DFT results

formula & space group & case & theory & remark & result \\
\hline
Sr3HfTi2O9 & P-3m1 & - & MACE-MPA-0 (machine-learned potential) & - & B0 167 GPa \\
HgZn3Te4 & P3m1 & +3% biaxial strain in the (11-20) plane, other dimensions held & DFT (PBE) & doubtful: the gap is so narrow that the bands may be crossed or inverted & calculated band gap 0.1 eV \\
Li2ZnTiH8 & P-1 & - & DFT (PBE) & doubtful: it includes the strain energy of another functional's geometry & ΔEf -0.2 eV/atom \\
SrMnPbO4 & P212121 & - & PBE+U & - & largest local magnetic moment (spin contribution) 3.020 μ_B \\